Calculated properties

Compound & Symmetry & Case & Method & Density of states within about 0.2 eV of the Fermi energy [states/eV per atom] & Spin polarisation near the Fermi level [%] & Maximum site-projected spin moment [μB] \\
\hline
TaCo3 & I4/mmm & (100)-oriented surface, d_slab = 3.6 Å & r2SCAN meta-GGA & 0.903 & -42.62 & 1.713 \\